tetragonal (P42/nmc) ZrO2:Sr with Sr at a cation-site fraction of 6.25% and compensating V_O at an O-site fraction of 3.12%, clamped to the polar phase's (111) plane at 0% biaxial strain, in its own lowest orientation, one quasi-random Zr30Sr2O62 cell | r2SCAN (remark: the same calculation in r2SCAN+rVV10 missed its lab check) | tr(ε^S)/3 (static, relative): 45.9 | static εzz at fixed strain, z along the film normal and the fourfold axis at about 55° to z: 39.5 | lowest principal static κ at fixed strain: 24.6 | middle eigenvalue of the static dielectric tensor at fixed strain: 51.5 | largest principal low-frequency dielectric constant, clamped (fixed strain): 61.7
polar orthorhombic (Pca21) Hf0.25Zr0.75O2 with Ba on 6.25% of the cation sites and compensating vacancies on 3.12% of the O sites, stress-free, one quasi-random Zr23Hf7Ba2O62 cell | PBEsol | tr(ε^S)/3 (static, relative): 26.2 | clamped static relative permittivity along a (long axis): 23.6 | static dielectric tensor component ε22 at constant strain: 26.5 | εcc(0) at fixed strain, c being the polar axis: 28.4
Ce-doped m-ZrO2 (P21/c), 12.5 cat% Ce, stress-free, one quasi-random Zr28Ce4O64 cell | r2SCAN | tr(ε^S)/3 (static, relative): 21.8 | lowest principal static κ at fixed strain: 18.8 | middle eigenvalue of the static dielectric tensor at fixed strain: 22.3 | largest principal low-frequency dielectric constant, clamped (fixed strain): 24.3
monoclinic (P21/c) ZrO2 with Ge on 25% of the cation sites, stress-free, one quasi-random Zr24Ge8O64 cell | LDA (remark: the monoclinic phase is strongly distorted) | tr(ε^S)/3 (static, relative): 22.3 | lowest principal static κ at fixed strain: 16.5 | middle eigenvalue of the static dielectric tensor at fixed strain: 20.5 | largest principal low-frequency dielectric constant, clamped (fixed strain): 30.1
t-HfO2 (space group P42/nmc) co-doped with 12.5% Al and 6.25% Si on cation sites plus 3.12% compensating V_O per O site, stress-free, one quasi-random Hf26Al4Si2O62 cell | PBEsol (remark: the same calculation in r2SCAN+rVV10 missed its lab check; the tetragonal cell is distorted, and is tetragonal only on average) | tr(ε^S)/3 (static, relative): 27.1 | lowest principal static κ at fixed strain: 19.0 | middle eigenvalue of the static dielectric tensor at fixed strain: 26.5 | largest principal low-frequency dielectric constant, clamped (fixed strain): 35.9
polar orthorhombic (Pca21) HfO2 with Nd on 6.25% of the cation sites and compensating vacancies on 1.56% of the O sites, (111) film at -2% biaxial strain, one quasi-random Hf30Nd2O63 cell | LDA (remark: not checked against measurements) | tr(ε^S)/3 (static, relative): 21.5 | out-of-plane static dielectric constant at fixed strain: 23.3 | average high-frequency dielectric constant ε∞: 5.12 | clamped static relative permittivity along a (long axis): 18.9 | static dielectric tensor component ε22 at constant strain: 22.6 | εcc(0) at fixed strain, c being the polar axis: 22.9
monoclinic (P21/c) HfO2 with La on 3.12% of the cation sites, Al on 3.12% of the cation sites and compensating vacancies on 1.56% of the O sites, stress-free, one quasi-random Hf30LaAlO63 cell | r²SCAN+rVV10 | tr(ε^S)/3 (static, relative): 18.0 | lowest principal static κ at fixed strain: 15.1 | middle eigenvalue of the static dielectric tensor at fixed strain: 19.1 | largest principal low-frequency dielectric constant, clamped (fixed strain): 19.8
polar orthorhombic (Pca21) ZrO2 with Sm on 6.25% of the cation sites and compensating vacancies on 1.56% of the O sites, stress-free, one quasi-random Zr30Sm2O63 cell | PBEsol | tr(ε^S)/3 (static, relative): 26.9 | clamped static relative permittivity along a (long axis): 22.7 | static dielectric tensor component ε22 at constant strain: 28.7 | εcc(0) at fixed strain, c being the polar axis: 29.5
m-phase Hf0.5Zr0.5O2 (P21/c), Mg dopant at 3.12% of cation sites, O vacancies at 1.56% (charge-compensating) and 3.12% (uncompensated) of O sites, stress-free, one quasi-random Zr16Hf15MgO61 cell | r²SCAN+rVV10 (remark: not checked against measurements) | tr(ε^S)/3 (static, relative): 18.6 | average high-frequency dielectric constant ε∞: 5.17 | lowest principal static κ at fixed strain: 15.3 | middle eigenvalue of the static dielectric tensor at fixed strain: 19.3 | largest principal low-frequency dielectric constant, clamped (fixed strain): 21.3
tetragonal (P42/nmc) Hf0.5Zr0.5O2 with Ba on 3.12% of the cation sites and compensating vacancies on 1.56% of the O sites, clamped to the polar phase's (001) plane at -3% biaxial strain, in its own lowest orientation, one quasi-random Zr16Hf15BaO63 cell | r²SCAN+rVV10 (remark: this method missed its lab check; the tetragonal cell is distorted, and is tetragonal only on average) | tr(ε^S)/3 (static, relative): 27.7 | out-of-plane static k value at fixed strain (4-fold axis perpendicular to the film plane): 19.6 | lowest principal static κ at fixed strain: 19.6 | middle eigenvalue of the static dielectric tensor at fixed strain: 30.3 | largest principal low-frequency dielectric constant, clamped (fixed strain): 33.1
t-Hf0.5Zr0.5O2 (space group P42/nmc) co-doped with 3.12% Al and 3.12% Y on cation sites plus 1.56% compensating V_O per O site, stress-free, one quasi-random Hf15Zr15AlYO63 cell | r2SCAN (remark: the same calculation in r2SCAN+rVV10 missed its lab check; the tetragonal cell is distorted, and is tetragonal only on average) | tr(ε^S)/3 (static, relative): 54.6 | lowest principal static κ at fixed strain: 19.7 | middle eigenvalue of the static dielectric tensor at fixed strain: 40.4 | largest principal low-frequency dielectric constant, clamped (fixed strain): 103.6
tetragonal (P42/nmc) Hf0.5Zr0.5O2:B with B at a cation-site fraction of 6.25% and compensating V_O at an O-site fraction of 1.56%, stress-free, one quasi-random Hf15Zr15B2O63 cell | PBEsol (remark: the same calculation in r2SCAN+rVV10 missed its lab check; the tetragonal cell is distorted, and is tetragonal only on average) | tr(ε^S)/3 (static, relative): 29.7 | lowest principal static κ at fixed strain: 25.1 | middle eigenvalue of the static dielectric tensor at fixed strain: 29.2 | largest principal low-frequency dielectric constant, clamped (fixed strain): 34.8
polar orthorhombic (Pca21) ZrO2 with Dy on 12.5% of the cation sites and compensating vacancies on 3.12% of the O sites, stress-free, one quasi-random Zr28Dy4O62 cell | PBEsol (remark: a more distorted form of the stress-free polar phase is lower) | tr(ε^S)/3 (static, relative): 26.9 | clamped static relative permittivity along a (long axis): 21.8 | static dielectric tensor component ε22 at constant strain: 27.2 | εcc(0) at fixed strain, c being the polar axis: 31.7
tetragonal (P42/nmc) ZrO2:Y with Y at a cation-site fraction of 6.25% and compensating V_O at an O-site fraction of 1.56%, clamped to the polar phase's (001) plane at 0% biaxial strain, in its own lowest orientation, one quasi-random Zr30Y2O63 cell | LDA (remark: the same calculation in r2SCAN+rVV10 missed its lab check) | tr(ε^S)/3 (static, relative): 40.6 | ε⊥ at constant strain (4-fold axis in-plane): 50.2 | lowest principal static κ at fixed strain: 21.7 | middle eigenvalue of the static dielectric tensor at fixed strain: 47.0 | largest principal low-frequency dielectric constant, clamped (fixed strain): 53.1
Si-doped tetragonal HfO2 (P42/nmc, 12.5% cation substitution) with dopants sequentially filling adjacent cation planes perpendicular to the a axis of the polar phase, stress-free, Hf28Si4O64 cell | r2SCAN (remark: the same calculation in r2SCAN+rVV10 missed its lab check; the tetragonal cell is distorted, and is tetragonal only on average) | tr(ε^S)/3 (static, relative): 28.8 | lowest principal static κ at fixed strain: 17.9 | middle eigenvalue of the static dielectric tensor at fixed strain: 33.9 | largest principal low-frequency dielectric constant, clamped (fixed strain): 34.5
cation-anion co-doped m-ZrO2 (P21/c), Y on 3.12% of cation sites, F on 1.56% of anion sites, stress-free, one quasi-random Zr31YO63F cell | LDA | tr(ε^S)/3 (static, relative): 19.2 | lowest principal static κ at fixed strain: 15.8 | middle eigenvalue of the static dielectric tensor at fixed strain: 20.1 | largest principal low-frequency dielectric constant, clamped (fixed strain): 21.8
tetragonal (P42/nmc) Hf0.5Zr0.5O2:Sr with Sr at a cation-site fraction of 3.12% and compensating V_O at an O-site fraction of 1.56%, clamped to the polar phase's (111) plane at +3% biaxial strain, in its own lowest orientation, one quasi-random Zr16Hf15SrO63 cell | r2SCAN (remark: the same calculation in r2SCAN+rVV10 missed its lab check; the tetragonal cell is distorted, and is tetragonal only on average) | tr(ε^S)/3 (static, relative): 26.2 | static εzz at fixed strain, z along the film normal and the fourfold axis at about 55° to z: 26.5 | lowest principal static κ at fixed strain: 18.5 | middle eigenvalue of the static dielectric tensor at fixed strain: 28.0 | largest principal low-frequency dielectric constant, clamped (fixed strain): 32.1
t-ZrO2 (space group P42/nmc) co-doped with 6.25% Y and 3.12% Ti on cation sites plus 1.56% compensating V_O per O site, stress-free, one quasi-random Zr29Y2TiO63 cell | r²SCAN+rVV10 (remark: this method missed its lab check) | tr(ε^S)/3 (static, relative): 37.6 | lowest principal static κ at fixed strain: 21.5 | middle eigenvalue of the static dielectric tensor at fixed strain: 41.9 | largest principal low-frequency dielectric constant, clamped (fixed strain): 49.3
monoclinic (P21/c) Hf0.5Zr0.5O2 with Ga on 6.25% of the cation sites and compensating vacancies on 1.56% of the O sites, clamped to the polar phase's (001) plane at -1% biaxial strain, in its own lowest orientation, one quasi-random Hf15Zr15Ga2O63 cell | r²SCAN+rVV10 (remark: not checked against measurements) | tr(ε^S)/3 (static, relative): 18.3 | static permittivity normal to the film at fixed strain, with its long axis along the film's normal and its twofold axis in the film's plane: 15.9 | average high-frequency dielectric constant ε∞: 4.71 | lowest principal static κ at fixed strain: 15.4 | middle eigenvalue of the static dielectric tensor at fixed strain: 19.4 | largest principal low-frequency dielectric constant, clamped (fixed strain): 20.1
P42/nmc Hf0.5Zr0.5O2 containing 3.12% uncompensated V_O per O site, clamped to the polar phase's (111) plane at -2% biaxial strain, in its own lowest orientation, one quasi-random Hf16Zr16O62 cell | r2SCAN (remark: the same calculation in r2SCAN+rVV10 missed its lab check; the tetragonal cell is distorted, and is tetragonal only on average; linear only in small fields; functionals disagree widely) | tr(ε^S)/3 (static, relative): 26.3 | static εzz at fixed strain, z along the film normal and the fourfold axis at about 55° to z: 23.9 | lowest principal static κ at fixed strain: 16.5 | middle eigenvalue of the static dielectric tensor at fixed strain: 28.9 | largest principal low-frequency dielectric constant, clamped (fixed strain): 33.4
tetragonal (P42/nmc) Hf0.5Zr0.5O2:La with La at a cation-site fraction of 6.25% and compensating V_O at an O-site fraction of 1.56%, clamped to the polar phase's (111) plane at -3% biaxial strain, in its own lowest orientation, one quasi-random Hf15Zr15La2O63 cell | r2SCAN (remark: the same calculation in r2SCAN+rVV10 missed its lab check; the tetragonal cell is distorted, and is tetragonal only on average; functionals disagree widely) | tr(ε^S)/3 (static, relative): 33.2 | static εzz at fixed strain, z along the film normal and the fourfold axis at about 55° to z: 36.7 | lowest principal static κ at fixed strain: 16.7 | middle eigenvalue of the static dielectric tensor at fixed strain: 32.6 | largest principal low-frequency dielectric constant, clamped (fixed strain): 50.3
Si-doped m-ZrO2 (P21/c), 6.25 cat% Si, clamped to the polar phase's (111) plane at +3% biaxial strain, in its own lowest orientation, one quasi-random Zr30Si2O64 cell | r²SCAN+rVV10 (remark: not checked against measurements) | tr(ε^S)/3 (static, relative): 22.9 | static ε^S33 in the film frame, long axis at ~55° and twofold axis at ~55° to the film normal, normal within the obtuse monoclinic angle: 20.9 | average high-frequency dielectric constant ε∞: 4.90 | lowest principal static κ at fixed strain: 18.6 | middle eigenvalue of the static dielectric tensor at fixed strain: 23.7 | largest principal low-frequency dielectric constant, clamped (fixed strain): 26.4
vacancy-compensated ZrO2:Y (space group P42/nmc, 12.5 at.% Y on a cation basis, 3.12% of O sites empty, dopants successively filling neighboring cation planes ⊥ b of the polar phase), stress-free, Zr28Y4O62 cell | r²SCAN+rVV10 (remark: this method missed its lab check; the tetragonal cell is distorted, and is tetragonal only on average) | tr(ε^S)/3 (static, relative): 32.9 | lowest principal static κ at fixed strain: 26.1 | middle eigenvalue of the static dielectric tensor at fixed strain: 33.2 | largest principal low-frequency dielectric constant, clamped (fixed strain): 39.5
Ba- and Ta-codoped o-Hf0.5Zr0.5O2 (Pca2₁), Ba at 6.25% and Ta at 12.5% of the cation sublattice, stress-free, one quasi-random Hf13Zr13Ta4Ba2O64 cell | PBEsol | tr(ε^S)/3 (static, relative): 26.9 | clamped static relative permittivity along a (long axis): 23.9 | static dielectric tensor component ε22 at constant strain: 29.9 | εcc(0) at fixed strain, c being the polar axis: 26.8